Computed values

| Crystal | Space group | System | Theory | E_form [eV] |
|---|---|---|---|---|
| Pd₂TiIn | Fm3̄m, #225 | neutral indium vacancy defect, In-rich growth conditions | DFT (r2SCAN) | 1.89 |
| magnesium dimolybdate | P2₁/c, #14 | neutral magnesium vacancy defect, Mg-rich growth conditions | DFT (r2SCAN) | 9.92 |
| Hf₃AlN | Cmcm, #63 | neutral aluminum vacancy defect, Al-rich growth conditions | DFT (r2SCAN) | 3.05 |
| Th₈Tc₃Te₄S | R3̄m, #166 | neutral technetium vacancy defect, Tc-rich growth conditions | r2SCAN+rVV10 | 1.00 |
| ordered In₀.₈₇₅Al₀.₁₂₅Sb | F4̄3m, #216 | neutral aluminum vacancy defect, Al-rich growth conditions | r2SCAN+rVV10 | 2.41 |
| BaAg₂ | P6/mmm, #191 | neutral barium vacancy defect, Ba-rich growth conditions | DFT (r2SCAN) | 2.76 |
| SrNi₅As₃ | Cmcm, #63 | neutral arsenic vacancy defect, 8f (0, 0.38, 0.54), under arsenic-rich growth conditions | DFT (r2SCAN) | 2.86 |
| Ti3RhN | Cmcm | neutral Ti vacancy, site 4c at 0 0.05 0.25, Ti-rich | DFT (r2SCAN) | 3.73 |
| ScMn₆Ge₆ | P6/mmm, #191 | neutral scandium vacancy defect, Sc-rich growth conditions | DFT (r2SCAN) | 3.51 |
| scandium trialuminide | R3̄m, #166 | neutral aluminum vacancy defect, Al-rich environment, lattice site 18h, frac. coords 0.16 0.84 0.56 | DFT (r2SCAN) | 1.53 |
| LaRuSn3 | Pm-3n | neutral La vacancy, site 2a at 0 0 0, La-rich | DFT (r2SCAN) | 1.59 |
| wolframite-type magnesium tungsten oxide | - | neutral tungsten vacancy defect, W-rich growth conditions | DFT (r2SCAN) | 14.23 |